B8 Fe1 Mg3 [Cmmm], neutral Mg-site vacancy (site 2 of 2), supercell size: 24 atoms; PBE; mean outward displacement of first-shell atoms from the defect site -0.011 Å; maximum displacement of a host atom from its unrelaxed position 0.079 Å
MgCd3Zn4O8 [P3m1], Ni substituting for Zn (site 2 of 2), 25% Ni; PBEsol; computed energy of the lowest unoccupied state relative to the highest occupied state 0.000 eV
CaCu5-type LaNi₅; LDA; ΔHf -0.25 eV per atom; vs measured: formation enthalpy -159.1 kJ/mol (298 K, HCl solution calorimetry)
Ca2 Cu1(010) slab [Pnma], film thickness 4.1 Å; PBEsol; mean nearest-neighbor separation 2.672 Å; separation of the film's two opposite outermost atomic planes 2.834 Å; minimum nearest-neighbour distance 2.349 Å